First-principles data

Crystal & Symmetry & System & Functional & Remark & Conduction band minimum below the vacuum level [eV] & experiment \\
\hline
corundum-type Ga$_{2}$O$_{3}$ & - & (10$\bar{1}$1) surface plane, terminated by O over Ga, from the bulk band edges & hybrid DFT (HSE06) & - & 4.48 & Ga2O3 (C2/m): electron affinity = 4 eV \\
Cd1 Mg2 S2 Se1 & #36 & (100) surface plane, terminated by CdSe over MgS, from the bulk band edges & r2SCAN+rVV10 & - & 3.90 & - \\
cryolite-type Na$_{3}$GaF$_{6}$ & - & (10$\bar{1}$) surface plane, terminated by F over F, from the bulk band edges & DFT (r2SCAN) & - & 1.72 & - \\
Br2 K4 O1 & #139 & (001) surface plane, terminated by K over Br, from the bulk band edges & hybrid DFT (HSE06) & - & 1.08 & - \\
PbTi2O6 & C2/m & (10-1) surface, ending in O over O and Ti, from the bulk band edges & DFT (r2SCAN) & - & 6.15 & - \\
Ca3 F1 N3 Si1 & #15 & (010) surface plane, terminated by 2 Ca over 2 N, from the bulk band edges & hybrid DFT (HSE06) & - & -0.74 & - \\
F2 La2 O1 Se1 & #166 & (0001) surface plane, terminated by F over F and La, from the bulk band edges & hybrid DFT (HSE06) & - & 1.65 & - \\
Ca1 Co1 N1 & #131 & (001) surface plane, terminated by a half layer of Ca over CoN, from the bulk band edges & hybrid DFT (HSE06) & The ionisation energy lies outside the usual range, so it may be wrong & 0.28 & - \\
Eu1 Ge1 Li2 S4 & #121 & (101) surface plane, terminated by a half layer of Eu over S, from the bulk band edges & DFT (r2SCAN) & - & 2.42 & - \\
RbMnO2 & P-1 & (110) surface, ending in Rb over Rb, from the bulk band edges & r2SCAN+U & - & -0.36 & - \\
BaCaCuO3 & C2/m & (001) surface, ending in Ba over O, from the bulk band edges & hybrid DFT (HSE06) & The ionisation energy lies outside the usual range, so it may be wrong & -0.38 & - \\
B6 Ba1 Li3 Na1 O12 & #148 & (0001) surface plane, terminated by Ba over 3 O, from the bulk band edges & hybrid DFT (HSE06) & - & -1.35 & - \\